Calculated properties

Ga4InAs2Sb3 in R3m, substitutional germanium impurity at the antimony site (GeSb) (site 3 of 3), 1 of 9 replaced; SOGGA11 (remark: doubtful: it includes the strain energy of another functional's geometry); substitutional energy: 0.2 eV
Sr2Pd4CuGe3 in C222, Fe substituting for Pd (site 2 of 3), 1 in 12; PET-OMat-S (machine-learned potential); substitutional energy: 1.1 eV
In2PSb in P3m1, substitutional germanium impurity at the phosphorus site (GeP), 1 of 9 replaced; PET-OMAD-S (machine-learned potential); substitutional energy: 0.7 eV
Bi2GaLa in P6/mmm, substitutional germanium impurity at the bismuth site (GeBi) (next to 4 Bi and 4 La), 1 of 24 replaced; r²SCAN (remark: doubtful); substitutional energy: 0.8 eV
MoNb2Se2Te4 in P3m1, substitutional bismuth impurity at the tellurium site (BiTe) (site 3 of 4), 1 of 16 replaced; HSE (remark: doubtful: it includes the strain energy of another functional's geometry); substitutional energy: 0.9 eV
CoMn3 in P63/mmc, substitutional nickel impurity at the manganese site (NiMn), 1 of 18 replaced; r²SCAN; substitutional energy: -0.3 eV
B4PAs2Sb in Pmm2, substitutional sulfur impurity at the phosphorus site (SP), 1 of 8 replaced; PET-MAD-S 1.6 (machine-learned potential); substitutional energy: 1.0 eV
V3Ti in Fm-3m, substitutional magnesium impurity at the titanium site (Mg(Ti)), 1 of 8 replaced; r²SCAN; substitutional energy: 1.1 eV